Calculated properties

Cs2ScAgF6 in Fm-3m by PET-MAD-S 1.6 (machine-learned potential) -> formation energy per atom -3.2 eV atom⁻¹
TiNi5 in Cmmm by DFT-LDA (remark: doubtful: it includes the strain energy of another functional's geometry) -> formation energy per atom -0.3 eV atom⁻¹
CaBiSbO4 in Cm by GGA-PBEsol -> formation energy per atom -1.8 eV atom⁻¹
Nb4Ru5Co in C2/m by GGA-PBEsol -> formation energy per atom -0.2 eV atom⁻¹
TbCuSb2 in P4/nmm by r²SCAN (remark: doubtful: it includes the strain energy of another functional's geometry) -> formation energy per atom -0.7 eV atom⁻¹
BeZn3HgTe5 in P1 by r²SCAN -> formation energy per atom -0.5 eV atom⁻¹
TiTa2W2Mo4 in C2/m by PET-MAD-S 1.6 (machine-learned potential) -> formation energy per atom -0.1 eV atom⁻¹
Zr5Ti4Ir4 in I4/m by PET-OMat-S (machine-learned potential) -> formation energy per atom -0.6 eV atom⁻¹
Cs2PbZn2S4 in C2/m by r2SCAN+SOC (remark: doubtful: it includes the strain energy of another functional's geometry) -> formation energy per atom -1.1 eV atom⁻¹
Fe5CoPt4 in Pmmm by PET-OMat-S (machine-learned potential) -> formation energy per atom -0.2 eV atom⁻¹
RbCuTe3 in C2/c by optB88-vdW (remark: doubtful: it includes the strain energy of another functional's geometry) -> formation energy per atom -0.4 eV atom⁻¹
V5CrPd2 in P-4m2 by SevenNet-l3i5 (machine-learned potential) -> formation energy per atom -0.1 eV atom⁻¹
Ba4Sr8MgIn3 in I4mm by GGA-PBEsol -> formation energy per atom -0.2 eV atom⁻¹
Hf4CuZn in P4/mmm by GGA-PBEsol -> formation energy per atom -0.2 eV atom⁻¹
Mg5Pd4Ni in P4/mmm by MACE-MPA-0 (machine-learned potential) (remark: doubtful: it relaxed to a cell whose proportions differ from the given one's by over 8%) -> formation energy per atom -0.6 eV atom⁻¹
PdPtNi2Ge2 in P21/m by MACE-MPA-0 (machine-learned potential) -> formation energy per atom -0.4 eV atom⁻¹
Mg2AgGaSe4 in I-42m by PET-OMat-S (machine-learned potential) -> formation energy per atom -0.8 eV atom⁻¹
Cu3AgGe4P4S4 in R3m by PET-MAD-S 1.6 (machine-learned potential) -> formation energy per atom -0.3 eV atom⁻¹
SrCaMgPSb in Cmc21 by SevenNet-l3i5 (machine-learned potential) -> formation energy per atom -1.0 eV atom⁻¹
Be2HgZnTeSe3 in Cm by r²SCAN -> formation energy per atom -0.5 eV atom⁻¹
Ba4AsBr5 in Immm by WC (remark: doubtful: it includes the strain energy of another functional's geometry) -> formation energy per atom -2.1 eV atom⁻¹
HfVO4 in P21/c by r²SCAN -> formation energy per atom -3.1 eV atom⁻¹
delta-strontium metasilicate by HSE (remark: doubtful: it includes the strain energy of another functional's geometry) -> formation energy per atom -3.2 eV atom⁻¹ [experiment: SrSiO3 (C2/c): formation enthalpy = -371.2 kcal/mol (single crystal, 298 K)]
LaAg4In8 in C2/m by HSE -> formation energy per atom -0.2 eV atom⁻¹
Ba2HgAsSb in P21/m by vdW-DF3-opt1 (remark: doubtful: it includes the strain energy of another functional's geometry) -> formation energy per atom -0.9 eV atom⁻¹
TiW5PtAl in Pmm2 by MACE-MPA-0 (machine-learned potential) -> formation energy per atom -0.2 eV atom⁻¹
Ba2PdAu6Si in R-3m by GGA-PBEsol -> formation energy per atom -0.5 eV atom⁻¹
Mn3Al10 in P63/mmc by PET-OMat-S (machine-learned potential) -> formation energy per atom -0.3 eV atom⁻¹
Mg4Zn3O7 in I4/mmm by DFT-LDA (remark: doubtful: it includes the strain energy of another functional's geometry) -> formation energy per atom -2.5 eV atom⁻¹
Mn2FeB2 in P4/mbm by GGA-PBEsol -> formation energy per atom -0.4 eV atom⁻¹
Ca2Cu2Sn in C2/c by r²SCAN -> formation energy per atom -0.4 eV atom⁻¹
Ta3Ir5 in Pbam by DFT-LDA (remark: doubtful: it includes the strain energy of another functional's geometry) -> formation energy per atom -0.6 eV atom⁻¹